DFT results

| Crystal | Space group | Functional | Hole eff. mass (directional harmonic avg.) [m_e] |
|---|---|---|---|
| Cd<sub>2</sub>STe | P-4m2, #115 | r²SCAN | 0.240 |